SOGGA predicts that monoclinic SnHgCu2SeS3 [Cm] has an energy of mixing ΔE_mix (reference states: Cu2HgSnSe4 and Cu2HgSnS4, both in space group I-42m) of 2.173 meV per atom.